{"formula": "HfO2/Si(001)", "case": "O atom (bonded to 1 Si at 1.63 Å and 1 Hf at 2.07 Å with an angle of 137°; 3.6 Å from the defect's centre; 0.9 Å into the amorphous HfO2 from the interface) at a Si dangling bond (backed by three Si) with added Cl (charge 0; at the interface) in a stack", "xc": "r2SCAN ΔSCF on HSE06 geometries", "remark": "atoms' shifts narrowly missed their lab check; one small model of the interface", "O 1s XPS peak shift toward higher binding energy from the average position inside the amorphous HfO2 before the defect is introduced [eV]": 0.40}
{"formula": "gas-phase dissociative ionization e⁻ + Mn(EtCp)(OH) → Mn(EtCp) + OH⁺ + 2 e⁻", "xc": "PBE0-D3(BJ)//ωB97X-D3(BJ)", "remark": "not checked against measurements", "0 K thermochemical threshold energy [eV]": 17.01}
{"formula": "disilicon dinitride oxide", "sg": "Cmc21", "case": "pair made of a substitutional Al impurity at the Si site and a substitutional Al impurity at the Si site, charge 0, spin 1, about C1 symmetry, nucleus: Si with 1 O at 1.61 Å and 3 N at 1.71 to 1.73 Å, 1.73 Å from the atom with the most spin", "xc": "DD-PBE0 on HSE06 geometries", "remark": "the isotropic part lacks core polarization", "Fermi-contact hyperfine coupling a for silicon-29 [MHz]": 15.0, "anisotropic part b of the silicon-29 hyperfine interaction (where A∥ = a + 2b) [MHz]": -0.29}
{"formula": "decomposition of SiH3CH3* to CH3* + SiH3* on Si-covered Ru/Si-terminated RuSi(110) (CsCl structure type) at 14.4 Si/nm²", "case": "in-plane cell area 0.97 nm²", "xc": "RPBE//rev-vdW-DF2", "transition-state energy referenced to the vapor-phase reactant [eV]": 2.35}
{"formula": "N vacancy with added H and F near the interface of Si3N4 on the polar faces of GaN", "case": "depth 1.2 Å in a-Si3N4 from interface 1 with the Ga face (0001) of GaN", "xc": "HSE06 hybrid DFT", "remark": "one site in one model", "net magnetic moment (spin only) in charge state -1 [μB]": 0.00}
{"formula": "baddeleyite-type hafnia", "case": "pair made of a substitutional Ti impurity at the Hf site and a substitutional In impurity at the Hf site, lowest formation energy configuration for each q", "xc": "DD-r2SCAN", "remark": "the pair may not be bound; the supercell may bias an open shell's anisotropy; not checked against measurements", "lowest principal value of the elastic dipole tensor for q = -2, EF = E_VBM (positive = expansive) [eV]": -1.2, "elastic dipole P_mid (intermediate eigenvalue, positive for outward expansion of the crystal), charge -2, EF = VBM [eV]": 2.8, "P_max(q = -2, EF = E_VBM), largest eigenvalue of the elastic dipole tensor (positive = expansion) [eV]": 9.4}
{"formula": "hydroxylated α-Al2O3(0001), with 5.1 terminal OH and 5.1 bridging OH per nm²", "case": "reaction O-H* + ZrCl4 → O-ZrCl3* + HCl (first ligand exchange), 1.37 nm² cell", "xc": "HSE06-D3(BJ)//r2SCAN+rVV10", "remark": "not checked against measurements; includes a rearrangement of the surface; other bonds change too", "energy change on reactant adsorption (adsorbed minus separated) [eV]": -1.97}
{"formula": "Ru(10-10) surface carrying 1.1 adsorbed bromine atoms per nm², with no termination before adsorption", "case": "reaction 1/2 Br2(g) → Br(surface), surface area of 0.92 nm² per cell", "xc": "RPBE//r2SCAN+rVV10", "remark": "r2SCAN+rVV10 missed its lab check; r2SCAN+rVV10's magnetism here may be an artefact", "mean reaction energy between zero coverage and this coverage [eV]": -2.06}
{"formula": "wurtzite AlN", "sg": "P63mc", "case": "Si on Al's site next to Ti on Al's site, charge -1, C1 symmetry, local vibrational mode: the only one, mainly a stretch of N-Si", "xc": "r2SCAN meta-GGA", "change in harmonic wavenumber when the defect's silicon-28 atom is replaced by silicon-30 [1/cm]": -6.8, "Δω_harm (¹⁴N → ¹⁵N at an N site 1.68 Å from the defect Si) [1/cm]": -22.5}
{"formula": "amorphous SiO2 terminated with 2.1 OSiMe3 and 2.1 OH per nm²", "case": "C atom (in C4H13HfO4; bonded to 3 H and O; C-O 1.44 Å) of reacted Hf(OMe)4 (turned into C4H13HfO4 (with H from the slab, on O)), surface concentration Γ = 0.69 nm⁻²", "xc": "HSE06 ΔSCF on r2SCAN+rVV10 geometries", "remark": "its lab check passed, but had no case like this; one small patch, and a learned potential made the glass; the surface is metastable, as it has a lower form; other products may be lower", "C 1s BE (vs. E_vac of the adsorbate-free surface, one-point calibration to experiment) [eV]": 291.59}
{"formula": "Mo(100) surface carrying 7.6 adsorbed bromine atoms per nm², with no termination before adsorption", "case": "surface area of 0.79 nm² per cell", "xc": "r2SCAN+rVV10", "remark": "r2SCAN+rVV10's magnetism here may be an artefact", "Q_Bader (mean) of added Br bound to 4 Mo [e]": -0.54, "average Br–Mo distance for added Br with 4 bonded Mo neighbours [Å]": 2.816}
{"formula": "adsorbed CH3 on Me-amd-precovered (2.5 nm⁻²) Al/Sc-terminated Al3Sc(111)", "case": "2.03 nm² cell, Me-amd: N,N'-dimethylacetamidinate", "xc": "r2SCAN+rVV10//rev-vdW-DF2", "remark": "the same calculation in rev-vdW-DF2 missed its lab check on clean surfaces", "adsorption energy E_ads (negative = bound) [eV]": -1.84}
{"formula": "the aqueous cleavage of the Ge-H bond of GeH2(GeH3)-H (a cluster model of germanium) by acid hydrolysis with H3O⁺", "case": "3 further explicit waters, etchant at 1 mol/L, direct path with no adduct", "xc": "LC-ωPBE-D3(BJ)/SMD//B3LYP-D4", "remark": "this method missed its lab check; the change with temperature is unreliable; ωB97M-V's barriers for Ge and SiGe are far above those from measured etch rates", "log10 of the reaction rate per bond in 1/s from the Eyring equation at 80 °C with 1 M etchant": -10.6, "log10 of the reaction rate per bond in 1/s from the Eyring equation at 160 °C with 1 M etchant": -7.9}
{"formula": "F-exchanged Ge(100)-(2×1):H (one H per dimer atom) with 3.1 H per nm² converted to F", "case": "reaction H(surface) + 1/2 F2(g) → F(surface) + 1/2 H2(g), surface area of 1.28 nm² per cell", "xc": "r2SCAN+rVV10", "remark": "this method missed its lab check on metals", "mean reaction energy between zero coverage and this coverage [eV]": -3.18}
{"formula": "TS1 for Al–As bond cleavage in Al(OH)2(H2O)-AsH2 (AlAs cluster model) by aqueous OH⁻", "case": "3 further explicit waters, etchant at 1 mol/L, hydrolysis; at this point: Al-As breaks", "xc": "B3LYP-D4/C-PCM", "d(Al–As) for the bond to the leaving group [Å]": 3.660, "magnitude of the imaginary vibrational frequency [1/cm]": 52}
{"formula": "ordered GeSe0.75S0.25", "sg": "P-1", "case": "substitutional Co impurity at the Ge site, ordered alloy, Wyckoff 2i, coordinated by 1 S and 2 Se at an average distance of 2.53 Å, most favourable growth limit, chemical potentials relative to the elemental phases of -0.9 eV (Co) and 0 eV (Ge)", "xc": "r2SCAN+rVV10 with HSE06 band edges", "remark": "the defect may not keep this charge in a larger cell; not checked against measurements", "defect formation energy of the +1 charge state for EF at the valence band edge [eV]": 1.64}
{"formula": "bare tetragonal SrTiO3(001), TiO2-ended", "case": "ordered monolayer of the thiol C6H6S (R-SH → RS* + H*, R = phenyl, H* on a surface anion), 3.3 molecules per nm², 1 per cell", "xc": "BEEF-vdW on rev-vdW-DF2 geometries", "remark": "not checked against measurements", "ΔE_rxn per molecule (vs uncoated surface + gas, negative if favourable) [eV]": -0.91}
{"formula": "amorphous ZnSnO3", "case": "reaction Zn-O + HF → Zn-F + H-O of one molecule with one Zn-O bond, lowest found in a search over such bonds", "xc": "PBE0-D3(BJ) on r2SCAN+rVV10 geometries", "remark": "the same calculation in r2SCAN+rVV10 missed its lab check on reaction energies; a learned potential made the glass; the search is unsure in glasses with a metal; the attacked bond doesn't fully break; includes a lasting rearrangement of the glass", "E(product) − E(empty glass) − E(free molecule) [eV]": -1.65}
{"formula": "wurtzite zinc oxide", "sg": "P63mc", "case": "pair made of a substitutional N impurity at the O site and a substitutional Ag impurity at the Zn site, charge +1, spin 1/2, about Cs symmetry, nucleus: O with 4 Zn at 1.95 to 1.99 Å, 4.78 Å from the atom with the most spin, mean of 2 alike", "xc": "HSE06 hybrid DFT", "remark": "this charge is never the stable one; the ground state is unsure", "¹⁷O HFC principal value Aii (lowest in magnitude) [MHz]": 5.00, "intermediate-magnitude principal value of the ¹⁷O hyperfine tensor [MHz]": 5.13, "largest-magnitude principal value of the ¹⁷O hyperfine tensor [MHz]": 12.4, "core-polarization contribution to the ¹⁷O isotropic hyperfine coupling constant [MHz]": -1.98}
{"formula": "single arsenic vacancy near the interface of fully strained Al0.25Ga0.75As on (001)-oriented GaAs", "case": "3.5 Å from interface 1 on the GaAs side, site with 4 Ga neighbors", "xc": "HSE06 hybrid DFT", "remark": "one site in one model", "net magnetic moment (spin only) in charge state +2 [μB]": 1, "shortest distance between Ga atoms on opposite sides of the vacancy, charge state +2 [Å]": 4.24, "largest Hirshfeld atomic magnetic moment, on Ga, in charge state +2 [μB]": 0.21}
{"formula": "third transition state in the aqueous cleavage of the Si-N bond of Si(NH2)(OH)2-N(SiH3)2 (a cluster model of silicon nitride) by HF with H3PO4", "case": "3 further explicit waters, etchant at 1 mol/L, its parts already together, associative path; at this point: Si-N breaks", "xc": "ωB97M-V/SMD//B3LYP-D4", "WBI(Si–N_leaving)": 0.20, "partial charge on the central Si from IAO population analysis [e]": 1.94, "IAO charge on the leaving N [e]": -1.15}
{"formula": "cubic gallium arsenide", "case": "pair made of a Ga vacancy and a substitutional O impurity at the As site, total magnetization (μB): 1 for q = -1, 0 for q = -2", "xc": "r2SCAN meta-GGA", "ΔQ in the one-dimensional configuration coordinate diagram (-1/-2) [amu^½ Å]": 2.26, "maximum atomic displacement between charge states -1 and -2 [Å]": 0.09}
{"formula": "hydrogenated amorphous silicon, with 10% H (modelled as H12Si108)", "case": "reaction Si-Si + CH3OH → Si-OCH3 + H-Si of one molecule with one Si-Si bond, at one 2.29 Å bond picked as typical, with the attacked Si bonded to 2 H and 2 Si, and the leaving Si to 4 Si at angles of 101°, 103° and 132° to the bond", "xc": "PBE0-D3(BJ) on r2SCAN+rVV10 geometries", "remark": "not checked against measurements; a learned potential made the glass; some cells of the glass have a lower form", "pre-reactive complex energy relative to the separated reactants (free molecule and empty glass) [eV]": 0.70}
{"formula": "amorphous AlF3 (a-AlF3)", "case": "ligand transfer F* + BCl3 → Cl* + BFCl2, which hands Cl to a top Al atom (originally bonded to 5 F), surface area of 1.39 nm² per cell", "xc": "r2SCAN+rVV10", "remark": "one site of one small amorphous model", "length of the newly formed Cl-Al bond in the product [Å]": 2.08}
{"formula": "a-Ga-Zn-O (cation ratio Ga:Zn = 5:1)", "case": "Ga atom (bonded to 5 O at 1.89 to 2.01 Å), defect-free, melt-quenched sample 6", "xc": "r2SCAN with semicore states", "remark": "such values missed their lab check; a learned potential made the glass", "NQCC C_Q for Ga-71 [MHz]": 14.6}
{"formula": "dissociative attachment process e + SeH(NiPr2) → H⁻ + Se(NiPr2) in the gas phase", "xc": "PBE0-D3(BJ)//ωB97X-D3(BJ)", "remark": "not checked against measurements", "0 K thermochemical threshold energy [eV]": 1.92}
{"formula": "monoclinic zirconium dioxide", "case": "pair made of an O vacancy and a substitutional Ga impurity at the Zr site, charge +2, spin 1/2, on the O site with 3 Zr at a mean 2.09 Å, about C1 symmetry, nucleus: Ga with 5 O at 1.92 to 2.03 Å, part of the defect, 1.97 Å from the atom with the most spin", "xc": "DD-PBE0 on HSE06 geometries", "remark": "the isotropic part lacks core polarization", "A_iso(⁶⁹Ga) [MHz]": -79.8, "anisotropic part (A∥ − a_iso)/2 of the ⁶⁹Ga hyperfine interaction [MHz]": 0.74}
{"formula": "HfSiO4", "sg": "I41/amd", "case": "N on O's site next to Si on Hf's site, charge +3", "xc": "r2SCAN meta-GGA", "remark": "such values missed their lab check, which had only other elements", "initial-state ΔBE(Hf 4f) vs. defect-free crystal (single atom at r = 3.1 Å from defect center) [eV]": 1.13}
{"formula": "silicon-I", "case": "pair made of substitutional Se and substitutional As, charge 0, spin 1/2, about C3v symmetry, nucleus: As with 3 Si at 2.38 Å, part of the defect, 4.05 Å from the atom with the most spin", "xc": "DD-PBE0 on HSE06 geometries", "remark": "probably depends on the cell's size; rough, as it's sensitive to the k-mesh; the isotropic part lacks core polarization", "A_iso(⁷⁵As) [MHz]": 71.2, "⁷⁵As dipolar hyperfine coupling A_dip (A∥ = A_iso + 2A_dip) [MHz]": 0.45}
{"formula": "rock salt GaN with Li on 4.17% of the cation sites and Si on 8.33% of the cation sites", "case": "stress-free, one quasi-random Ga42Si4Li2N48 cell", "xc": "r2SCAN meta-GGA", "remark": "the same calculation in r2SCAN+rVV10 missed its lab check", "energy relative to the wurtzite-type (B4) structure [meV per formula unit]": 876.3}
{"formula": "conversion of surface-bound Rh(N,N′-dimethylacetamidinato)(CO)2 into Rh(CH3NC(CH3)NCH2)(CO)2* and an adsorbed H atom on a (111) rhodium surface with 10.2 coadsorbed Si atoms per nm²", "case": "1.57 nm² cell, Me-amd: N,N'-dimethylacetamidinate", "xc": "harmonic transition-state theory on RPBE//rev-vdW-DF2", "remark": "may be too fast, as any rise to the separated fragments isn't counted", "log10 of the reactive sticking coefficient at 300 °C": -4.0}
{"formula": "Ru diffusion along the coincidence-site-lattice interface between Cu(111) and Ti(0001)", "case": "near-coincidence match 4:3, rotated through 30°, Ti layer strained in plane by -0.6% and -0.6%", "xc": "r2SCAN meta-GGA", "remark": "this method missed its lab check; an idealized interface; metastable, as the host can rebuild around the defect; the defect probably lies lower away from the interface", "Ru interstitial(cy) energy relative to the Ru ground-state configuration there [eV]": 1.47}